We ran HSE06 hybrid DFT on the TiTa4W5 (110) surface [P4/mmm, No. 123] (4.5 Å film) and found that its computed band gap is 0.00 eV. We ran HSE06 hybrid DFT on the K2MnGeF6 (10-10) surface [R-3, No. 148] (3.5 Å film) and found that its computed band gap is 4.57 eV.